Computed values

According to RPBE//rev-vdW-DF2, the surface reaction cyclo[CH2CH2CH2CHCH](ads) → cyclo[CH2CH2CHCHCH](ads) + H(ads) on Mo(110) has a forward activation barrier from the adsorbed reactant of 0.54 eV and a transition-state energy relative to the gas-phase reactant of -0.02 eV.